Calculated properties

A strontium dopant on a hafnium site in m-HfO2 (net spin 0 μB at charge 0 and 1 μB at charge -1, in a metastable form at charge -1) was studied in DD-r2SCAN (remark: one charge is never the lowest (negative U); the carrier changes its orbital on the way; one vibration describes it poorly; from an extrapolated curve; such barriers missed their lab check, and real ones can be far lower), where its height of the crossing point above the initial-state minimum in the configuration coordinate diagram, electron capture at q = 0 equals 0.00 eV and its ΔEb for e⁻ capture (Marcus), initial charge state 0 equals 0.08 eV.